{"formula": "alpha-alumina", "case": "V(Al) defect, lowest formation energy configuration for each q", "xc": "HSEsol", "remark": "not checked against measurements", "relaxation volume at charge -2, Fermi level at the top of the valence band [Å³]": 4.7, "relaxation volume (charge state -2, electron reservoir at the CBM) [Å³]": -11.2}
{"formula": "monoclinic hafnium oxide", "case": "F(O)-Mg(Hf) complex, lowest formation energy configuration for each q", "xc": "DFT (r2SCAN)", "remark": "not checked against measurements", "relaxation volume at charge -1, Fermi level at the top of the valence band [Å³]": 1.2, "relaxation volume (charge state -1, electron reservoir at the CBM) [Å³]": 0.3, "rate of change of the formation energy with equibiaxial tensile strain in (001), charge -1, Fermi level at the top of the valence band [meV/%]": 4, "dE_f/dε (uniaxial stress ∥ [100], tensile ε > 0, q = -1, EF = E_VBM) [meV/%]": -51}